First-principles data

crystal; space group; case; method; remark; result
LuNa2GaS4; I-4; -; PET-OMat-S (machine-learned potential); -; "elastic constant C44 13.46 GPa; Poisson's ratio (Hill average) 0.374; longitudinal speed of sound in a polycrystal 3.515 km/s; transverse speed of sound in a polycrystal 1.579 km/s; elastic Debye temperature 177.8 K"
tetragonal ScInOSe2; P4/nmm; -; PBEsol; -; lowest optical phonon at the zone centre (negative if imaginary) 25.91 cm⁻¹
monoclinic TaWSi2; Pm; in the TaWAl2 lattice; HSE03; -; "density of states within about 0.2 eV of the Fermi level 0.547 states/eV per atom; mean Fermi velocity 3.700 10⁵ m/s"
BSCl; P21/m; -; r²SCAN+rVV10; doubtful: it includes the strain energy of another functional's geometry; formation energy -0.77 eV/atom
hexagonal MgPtP; P-6m2; -; PBEsol; without LO-TO splitting; highest zone-center phonon frequency 361 cm-1
KTl3Br4; Pm-3m; -; LDA; -; calculated band gap 1.48 eV
CsRbIn2O2; Cm; -; r²SCAN+D3(BJ); -; mean electron effective mass 0.46 m_e
La4SnSe3; I4/mmm; -; r²SCAN+D3(BJ); -; volume 30.0 Å³/atom
Y2ScPt6Pd3; C2/m; -1.5% biaxial strain in the (010) plane; LDA; -; density of states within about 0.4 eV of the Fermi level 0.686 states/eV per atom
C; Fd-3m; -1.2% uniaxial strain along [111]; rev-vdW-DF2; -; "energy relative to the unstrained cell 3.068 meV/atom; uniaxial stress, positive in tension -14.49 GPa"
rhombohedral SiGe3; R3m; +3% biaxial (0001) strain at constant perpendicular cell length; PBEsol; -; lowest optical phonon at the zone centre (negative if imaginary) 53.89 cm⁻¹
MgGaAsO; Pca21; -; PBEsol; -; "hole mass (harmonic mean over directions) 2.869 m_e; shear modulus (Hill average) 34.42 GPa; Young's modulus (Hill average) 90.45 GPa; Poisson's ratio (Hill average) 0.314; longitudinal speed of sound in a polycrystal 5.266 km/s"